1. Sr3In4Se5 in P-3m1: HSE computed band-gap energy 1.21 eV
2. Bi2In3O4F7 in Aem2: r2SCAN+rVV10 magnetic moment 0.00 μB per atom
3. La4Os2Si2SbO2Br in P4/nmm: r2SCAN+rVV10 computed band-gap energy 0.00 eV
4. Ti2Co9Al in P4/mmm: r²SCAN magnetic moment 0.83 μB per atom
5. K1 O24 Si8 V6 in C2/m, monoclinic: r²SCAN density ρ 3.42 g/cc, atomization energy per atom 6.25 eV per atom, density of states at the Fermi level 0.273 per eV per atom
6. ordered WTe1.5Se0.5 in Pm, monoclinic: r2SCAN+rVV10 volume per atom 25.5 A^3/atom
7. O6 Sn5 in P2_1/c, monoclinic: r2SCAN+rVV10 (on a learned potential's structures, which DFT didn't relax again where its forces were small, with any size correction from that potential's own relaxations) O vacancy migration barrier along the lowest-energy path 0.75 eV
8. B2 VMn(211) surface: r²SCAN work function φ 3.92 eV